Computed values

Nb$_3$S$_2$ (space group #139) by DFT (r2SCAN) => magnetization M 0.00 μB/atom
W$_2$ZrO$_8$ (space group #198), start: r²SCAN by GW (G0W0 from r²SCAN) => computed band gap 6.09 eV [experimental value: band gap = 4.0 eV (powder)]